First-principles data

[EAM (force field)] Mg2PdAu8 (C2/m), (001) surface, 12.4 Å film: surface energy per unit area = 1.32 J m-2